Computed values

r²SCAN+rVV10 predicts that Bi4Ag3PdBa2 in P-4m2, no. 115 has an ε′(633 nm) of 4.6 and an imaginary part of the dielectric constant at a wavelength of 633 nm of 11.

r²SCAN+rVV10 predicts that Ce2SeCl2F2 in R-3m, no. 166 has an average Bader volume of Ce of 18.6 Å3, an average Bader volume of Se of 30.7 Å3, an average Bader volume of Cl of 30.9 Å3 and an average Bader volume of F of 11.7 Å3.

DFT (r2SCAN) predicts that AlAu4Zr5 in P4/mmm, no. 123 has an electric field gradient Vzz at Al of -2.83 ×10²¹ V/m², an Al quadrupolar asymmetry parameter ηQ of 0.00, an unsigned quadrupole coupling constant (QCC) of Al of 10.0 MHz and a position of the highest-frequency peak in the aluminum NQR spectrum of 3.01 MHz.

r²SCAN+rVV10 shifted to the HSE06 gap predicts that TaLi2RbSe4 in Ama2, no. 40 has a static refractive index n(0) of 2.14, a clamped-ion dielectric permittivity ε(∞) of 4.59, a RI at 589 nm of 2.28, a long-wavelength birefringence of 0.023, a birefringence at 589 nm of 0.033 and an Abbe number Vd of 10.

DFT (r2SCAN) gives Zr3Y4O12 in P1, no. 1 a K/μ of 2.21, a vl of 7.17 km/s, a vt of 3.81 km/s, a mean sound speed of 4.25 km/s, a Debye temperature (ΘD) of 537 K and a glass limit of κ_lat of 1.5 W/mK.

DFT (r2SCAN) predicts that Ni2SmB2 in C2/c, no. 15 has a spectral reflectance R(λ) at 450 nm of 45 %, a spectral reflectance R(λ) at 550 nm of 52 %, a spectral reflectance R(λ) at 633 nm of 50 % and a spectral reflectance R(λ) at 650 nm of 50 %.

r²SCAN+rVV10 predicts that P4S6 in P21/m, no. 11 has a 44 component of the elastic stiffness tensor in Voigt notation of 6.1 GPa, a 55 component of the elastic stiffness tensor in Voigt notation of 7.1 GPa, a 66 component of the elastic stiffness tensor in Voigt notation of 8.9 GPa, a 15 component of the elastic stiffness tensor in Voigt notation of 0.9 GPa, a 25 component of the elastic stiffness tensor in Voigt notation of 2.9 GPa and a 35 component of the elastic stiffness tensor in Voigt notation of -1.2 GPa.

DFT (r2SCAN) predicts that Sn4GaBa2 in P21/m, no. 11 has a per-atom electron population of the occupied Sn(5s) states of 1.5, a normalized first moment of the occupied Sn 5s projected density of states about EF of -7.08 eV, a per-atom electron population of the occupied Sn(5p) states of 3.0 and a normalized first moment of the occupied Sn 5p projected density of states about EF of -2.29 eV.